Calculated properties

Y2Co3NiGe4 (No. 115) / r2SCAN / volumetric mass density: 7.36 g cm⁻³ / decomposition energy (negative if stable): -8 meV per atom / crystal binding energy relative to isolated atoms: 4.85 eV atom⁻¹ / total DOS at the Fermi energy: 0.46 per eV per atom
CrB-type yttrium monosilicide / r2SCAN / volumetric mass density: 4.47 g cm⁻³ / decomposition energy (negative if stable): -77 meV per atom / crystal binding energy relative to isolated atoms: 5.30 eV atom⁻¹ / total DOS at the Fermi energy: 0.47 per eV per atom; vs lab value: density 4.54 g/cm³ (BCr type)
Zr8W16O63Te (No. 146) / r2SCAN / volumetric mass density: 5.10 g cm⁻³ / decomposition energy (negative if stable): 73 meV per atom / crystal binding energy relative to isolated atoms: 6.63 eV atom⁻¹
Sc3V11C12 (No. 148) / r2SCAN / volumetric mass density: 5.22 g cm⁻³ / decomposition energy (negative if stable): 45 meV per atom / crystal binding energy relative to isolated atoms: 6.57 eV atom⁻¹ / total DOS at the Fermi energy: 0.36 per eV per atom
Y3Pt5Se (I4/mmm) / r2SCAN / volumetric mass density: 12.35 g cm⁻³ / decomposition energy (negative if stable): 25 meV per atom / crystal binding energy relative to isolated atoms: 6.16 eV atom⁻¹ / total DOS at the Fermi energy: 0.55 per eV per atom
Sr2MnAlO5 (No. 46) / SCAN / volumetric mass density: 4.81 g cm⁻³
lutetium scandate (No. 2) / r2SCAN / volumetric mass density: 6.91 g cm⁻³ / decomposition energy (negative if stable): 17 meV per atom / crystal binding energy relative to isolated atoms: 7.22 eV atom⁻¹
RaTiO3 (No. 221) / r2SCAN+rVV10 / volumetric mass density: 8.12 g cm⁻³ / decomposition energy (negative if stable): 21 meV per atom / crystal binding energy relative to isolated atoms: 6.38 eV atom⁻¹
ScSbO4 (No. 109) / r2SCAN+rVV10 / volumetric mass density: 5.43 g cm⁻³ / decomposition energy (negative if stable): 23 meV per atom / crystal binding energy relative to isolated atoms: 5.67 eV atom⁻¹
K2Hf2O5 (No. 12) / r2SCAN / volumetric mass density: 5.26 g cm⁻³ / decomposition energy (negative if stable): 104 meV per atom / crystal binding energy relative to isolated atoms: 6.20 eV atom⁻¹
Ba7Sc6Al2O19 (P63/mmc) / r2SCAN / volumetric mass density: 5.13 g cm⁻³ / decomposition energy (negative if stable): -14 meV per atom / crystal binding energy relative to isolated atoms: 6.37 eV atom⁻¹
Y3C (No. 12) / r2SCAN+D4 / volumetric mass density: 4.48 g cm⁻³ / decomposition energy (negative if stable): 53 meV per atom / total DOS at the Fermi energy: 0.63 per eV per atom
Pd3PbSnGe (No. 62) / r2SCAN / volumetric mass density: 10.33 g cm⁻³ / decomposition energy (negative if stable): 64 meV per atom / crystal binding energy relative to isolated atoms: 4.06 eV atom⁻¹ / total DOS at the Fermi energy: 0.33 per eV per atom
YFeSi (No. 62) / r2SCAN / volumetric mass density: 5.31 g cm⁻³ / decomposition energy (negative if stable): 79 meV per atom / crystal binding energy relative to isolated atoms: 5.01 eV atom⁻¹ / total DOS at the Fermi energy: 0.39 per eV per atom
BaWS4 (No. 142) / r2SCAN+rVV10 / volumetric mass density: 4.07 g cm⁻³ / decomposition energy (negative if stable): 42 meV per atom / crystal binding energy relative to isolated atoms: 5.09 eV atom⁻¹
TmRhGa (No. 62) / r2SCAN / volumetric mass density: 10.44 g cm⁻³ / decomposition energy (negative if stable): -52 meV per atom / total DOS at the Fermi energy: 0.52 per eV per atom